Calculated properties

- LaCoN3 (space group C2/m), (010) surface, 4.0 Å film: BLYP (remark: doubtful: it includes the strain energy of another functional's geometry) surface energy 0.55 J/m²